Formula & Symmetry & System & Theory & Enthalpy of formation [eV/atom] \\
\hline
orthorhombic ordered Mg$_{2.5}$Cd$_{2.5}$Y & Pmmm, orthorhombic & 1/1 superlattice & PET-OMat-S (machine-learned potential) & -0.2 \\